crystal, space group, case, theory, remark, result
BiSe2, C2/m, "Bi vacancy, in the growth that favours it most", r²SCAN+rVV10 with HSE06 band edges, further charges may be stable, E_form at the VBM (q = -3) 2.89 eV
AgMoO2(PO4), "P21/c, No. 14", "S substitutional on O, Wyckoff site 4e at 0.04, 0.16, 0.76, growth conditions giving the lowest defect formation energy", r²SCAN with HSE06 band edges, -, E_form at the VBM (q = +1) 0.18 eV
wurtzite beryllium oxide, "P63mc, No. 186", "vanadium substitutional on Be, defect formation energy minimized over growth conditions", r²SCAN with HSE06 band edges, -, E_form at the VBM (q = +1) -1.99 eV
Ba2WO3F4, "Cc, No. 9", "La substitutional on Ba, Wyckoff 4a (0, 0.12, 0), at the chemical potential limit that most favors the defect", r²SCAN with HSE06 band edges, further charges may be stable, E_form at the VBM (q = +1) -3.73 eV; E_form at the VBM (q = 0) 0.56 eV
AgCd2AlO4, "I-42m, No. 121", "antisite Al on the Cd sublattice, equilibrated with the crystal's decomposition phases", r²SCAN with HSE06 band edges, further charges may be stable, E_form at the VBM (q = +1) -1.04 eV; E_form at the VBM (q = 0) 0.30 eV
BaSi(PO4)2, "C2/m, No. 12", "Pr substitutional on Ba, defect formation energy minimized over growth conditions", r²SCAN with HSE06 band edges, -, E_form at the VBM (q = +1) -2.06 eV; E_form at the VBM (q = 0) 3.42 eV; E_form at the VBM (q = -1) 9.69 eV; E_form at the VBM (q = -2) 16.30 eV; E_form at the VBM (q = -3) 23.64 eV
Nd2Ti2O5S2, "I4/mmm, No. 139", "Nb substitutional on Ti, defect formation energy minimized over growth conditions", r²SCAN with HSE06 band edges, further charges may be stable, E_form at the VBM (q = +1) -1.52 eV; E_form at the VBM (q = 0) 0.51 eV
Mg2ZnO3, Cmc21, "V on Mg's site, in the growth that favours it most", r²SCAN with HSE06 band edges, further charges may be stable, E_form at the VBM (q = +3) -5.94 eV; E_form at the VBM (q = +2) -4.79 eV; E_form at the VBM (q = +1) -2.67 eV